- amorphous HfO2 surface bearing 6.7 OH groups per nm², reaction [C7H5O2]* + Hf(NMe2)4 → NMe2* + [C7H5O2]Hf(NMe2)3* (Hf(NMe2)4 = tetrakis(dimethylamido)hafnium) at a full inhibitor layer of benzoic acid (bound by PhCOOH + OH* → C7H5O2* + H2O; 5.0 per nm²), supercell area of 1.19 nm²: rev-vdW-DF2//r2SCAN+rVV10 (remark: not checked against measurements; from a constrained structure, not a true saddle; one patch of a glass that a learned potential made) transition-state energy (relative to the separated reactants) 6.14 eV, activation barrier (from the adsorbed state) 6.80 eV
- clean W(110), reaction C8H17S* → C8H17* + S* at a full inhibitor layer of 1-octanethiol (bound by OctSH → C8H17S* + ½ H2; 6.1 per nm²), supercell area of 1.48 nm²: rev-vdW-DF2//r2SCAN+rVV10 (remark: r2SCAN+rVV10 missed its lab check on layers' densities and losses) activation barrier 0.62 eV